DFT results

r2SCAN run on Cu2SiO4 (I-42d), +1.6% biaxial strain in the (001) plane (remark: doubtful: two programs disagree under PBEsol) finished: mean in-plane stress σ∥ (positive = tensile) = 0.347 GPa